Simulation summary

trigonal Sn4Ge9Si3 (P3m1) by DFT-r2SCAN => volume 25.2 Å³/atom
Pd4Au3Ag2Cd3 (P-3m1), on the lattice of Pd4Au3Ag2In3 by DFT (LDA) => calculated band gap 0.00 eV